Within PBE, CHf$_{2}$N$_{2}$V in P$\bar{3}$m1, #164 (remark: doubtful) is found to have a density of states N(E) averaged over approximately E$_{F}$ ± 0.2 eV of 0.455 states/eV per atom.
Within PBEsol, Cu$_{3}$In$_{2}$Ni$_{3}$Sb$_{2}$ in Pmm2, #25 (on the lattice of Pd3Ni3In2Sb2) is found to have a density of states N(E) averaged over approximately E$_{F}$ ± 0.2 eV of 0.390 states/eV per atom.
Within LDA, WMoN2 in Pmm2 is found to have a density of states N(E) averaged over approximately E$_{F}$ ± 0.2 eV of 0.501 states/eV per atom and a mean Fermi speed of 5.711 10⁵ m/s.
In2GaS4 in P3m1 was studied in vdW-DF-C09, where its density of states N(E) averaged over approximately E$_{F}$ ± 0.2 eV equals 0.441 states/eV per atom.
Hf$_{2}$N$_{4}$TiV in P4mm, #99 (-3.6% uniaxial strain along [100]) was studied in PBEsol, where its density of states N(E) averaged over approximately E$_{F}$ ± 0.2 eV equals 0.497 states/eV per atom, its E(ε) − E(0) equals 18.72 meV atom⁻¹ and its uniaxial stress (+ tensile, − compressive) equals -15.71 GPa.
Within SCAN, NiAs-type BeTe in P63/mmc is found to have a density of states N(E) averaged over approximately E$_{F}$ ± 0.2 eV of 0.138 states/eV per atom and a relative energy vs. the sphalerite-type polymorph of 546.5 meV atom⁻¹.
CrPtS4 in P2/m (+1% biaxial strain in the (100) plane) was studied in vdW-DF-cx, where its density of states N(E) averaged over approximately E$_{F}$ ± 0.2 eV equals 0.441 states/eV per atom, its spin polarisation in the vicinity of the Fermi level equals 37.59 % and its largest local magnetic moment (spin contribution) equals 2.732 μB.
Within PBEsol, Co$_{2}$CuIn in P3m1, #156 (on the lattice of Co2CuAl) is found to have a density of states N(E) averaged over approximately E$_{F}$ ± 0.2 eV of 0.767 states/eV per atom and a largest local magnetic moment (spin contribution) of 1.613 μB.